DFT results

r²SCAN+rVV10 predicts that a neutral Si atom on Al's site in clean AlAs(110) (1.36 nm² cell) has a mean Si–host bond length with Si in the top atomic layer of 2.38 Å, a d_mean of the Si–host bonds, Si in the 2nd atomic layer of 2.39 Å, a mean Si–host bond distance with Si in the 3rd atomic layer of 2.39 Å, a mean Si-host bond length in the third subsurface layer of 2.40 Å and a mean distance from silicon in the sixth atomic layer to its bonded host neighbours of 2.40 Å.